Calculated properties

Hf hopping along the Cu/TiN coincidence interface (Cu(111) ∥ TiN(111), N-terminated), 4:3 coincidence cell, rotation angle 30°, TiN strained by -2.4% and -2.4% by PBEsol (remark: the same calculation in r2SCAN missed its lab check; an idealized interface) => segregation energy from the Cu lattice interior, most stable bulk site as reference (negative = stable segregation) -2.75 eV
diffusion of B along the fcc Cu Σ5 (310)[001] symmetric tilt GB by RPBE (remark: the same calculation in r2SCAN missed its lab check) => segregation energy from the Cu lattice interior, most stable bulk site as reference (negative = stable segregation) -1.30 eV
lateral Ag transport along the coincidence interface of the (111) face of Cu with the Si-terminated (111) face of 3C-SiC, 13:9 coincidence cell, rotation angle 13.9°, SiC strained by -1.4% and -1.4% by PBEsol (remark: the same calculation in r2SCAN missed its lab check; an idealized interface) => segregation energy from the Cu lattice interior, most stable bulk site as reference (negative = stable segregation) -0.07 eV